Formula & Symmetry & Case & Theory & Remark & Result \\
\hline
La2NiZn & Amm2 & pressure: 1.5 GPa & DFT-r2SCAN & - & wavenumber of the lowest-lying optical phonon at the Brillouin zone centre (negative if imaginary) 54.14 cm⁻¹ \\
Al5P2AsSb2 & I-4m2 & - & GAM & - & wavenumber of the lowest-lying optical phonon at the Brillouin zone centre (negative if imaginary) 58.15 cm⁻¹ \\
Sn4SiGe3 & Pmm2 & +6.75% shear strain between [001] and [100] & DFT-r2SCAN & - & wavenumber of the lowest-lying optical phonon at the Brillouin zone centre (negative if imaginary) 34.74 cm⁻¹ \\
Zr2GaBi3 & P-4m2 & - & DFT-HSE06 & - & wavenumber of the lowest-lying optical phonon at the Brillouin zone centre (negative if imaginary) 64.31 cm⁻¹ \\
Li2ZnPbO4 & I-42m & - & DFT-PBEsol & - & wavenumber of the lowest-lying optical phonon at the Brillouin zone centre (negative if imaginary) 103.0 cm⁻¹ \\
CsRbK2OI2 & I4mm & - & PET-MAD-S 1.6 (machine-learned potential) & - & wavenumber of the lowest-lying optical phonon at the Brillouin zone centre (negative if imaginary) 35.19 cm⁻¹ \\
MgCd2CuO4 & R3m & - & PET-OMat-S (machine-learned potential) & - & wavenumber of the lowest-lying optical phonon at the Brillouin zone centre (negative if imaginary) 33.10 cm⁻¹ \\
Ge5Si3 & R3m & +1.2% uniaxial strain along [11-20] & Tersoff (force field) & - & wavenumber of the lowest-lying optical phonon at the Brillouin zone centre (negative if imaginary) 78.31 cm⁻¹ \\
BeGaAlSe4 & I-4 & - & DFT-r2SCAN & - & wavenumber of the lowest-lying optical phonon at the Brillouin zone centre (negative if imaginary) 97.43 cm⁻¹ \\
VNb & Fd-3m & - & DFT-HSE06 & doubtful: a missing or small moment may come from starting with too little spin, or none & wavenumber of the lowest-lying optical phonon at the Brillouin zone centre (negative if imaginary) 174.6 cm⁻¹ \\
In6GaP2As5 & R3m & - & PET-OMAD-S (machine-learned potential) & - & wavenumber of the lowest-lying optical phonon at the Brillouin zone centre (negative if imaginary) 25.24 cm⁻¹; direction-averaged lattice contribution to the thermal conductivity at 300 K 12.49 W m-1 K-1; lattice thermal conductivity perpendicular to the c axis at 300 K 12.94 W m-1 K-1; κ_ph ∥ c at 300 K 11.57 W m-1 K-1; average lattice thermal conductivity of the isotopically pure crystal at 300 K 12.52 W m-1 K-1 \\
Fe3SnAl2 & P4/mmm & - & DFT-HSE06 & doubtful & wavenumber of the lowest-lying optical phonon at the Brillouin zone centre (negative if imaginary) 41.01 cm⁻¹ \\
TaS2 & R-3m & -0.8% uniaxial strain along [1-100] & HSE06+D3(BJ) & - & wavenumber of the lowest-lying optical phonon at the Brillouin zone centre (negative if imaginary) 240.3 cm⁻¹ \\
Rb2AgF5 & P4/mmm & - & DFT-HSE06 & - & wavenumber of the lowest-lying optical phonon at the Brillouin zone centre (negative if imaginary) 11.30 cm⁻¹ \\
Sn6STe5 & P-3m1 & at 2 GPa & DFT-PBEsol & - & wavenumber of the lowest-lying optical phonon at the Brillouin zone centre (negative if imaginary) 34.18 cm⁻¹ \\
Y3ScC2Se2 & P3m1 & - & DFT-PBEsol & - & wavenumber of the lowest-lying optical phonon at the Brillouin zone centre (negative if imaginary) 74.99 cm⁻¹ \\
rock-salt TiC & Fm-3m & +1.5% uniaxial strain along [001] & PET-MAD-S 1.6 (machine-learned potential) & - & wavenumber of the lowest-lying optical phonon at the Brillouin zone centre (negative if imaginary) 426.7 cm⁻¹ \\
BaSeO4 & I4_1/amd & - & DFT-r2SCAN & - & wavenumber of the lowest-lying optical phonon at the Brillouin zone centre (negative if imaginary) 62.89 cm⁻¹ \\
TiNb3 & Fm-3m & - & DFT (LDA) & - & wavenumber of the lowest-lying optical phonon at the Brillouin zone centre (negative if imaginary) 126.8 cm⁻¹ \\
Mn2FeNi & Pmm2 & pressure: 6 GPa & MEAM (force field) & - & wavenumber of the lowest-lying optical phonon at the Brillouin zone centre (negative if imaginary) 122.2 cm⁻¹ \\
BaNi2P2 & I4/mmm & - & AM05 & - & wavenumber of the lowest-lying optical phonon at the Brillouin zone centre (negative if imaginary) 107.0 cm⁻¹ \\
wurtz-stannite Cu2CdSiSe4 & - & shear strain of +4.5% between the [100] and [001] directions & DFT-r2SCAN & - & wavenumber of the lowest-lying optical phonon at the Brillouin zone centre (negative if imaginary) 40.72 cm⁻¹ \\
CaZr2Ni2 & I4/mmm & on the lattice of CaZr2Ir2 & DFT-r2SCAN & - & wavenumber of the lowest-lying optical phonon at the Brillouin zone centre (negative if imaginary) 95.31 cm⁻¹ \\
Cd2MnS3 & P6_3mc & in the unit cell of Cd2ZnS3 & PET-OMat-S (machine-learned potential) & - & wavenumber of the lowest-lying optical phonon at the Brillouin zone centre (negative if imaginary) 24.14 cm⁻¹ \\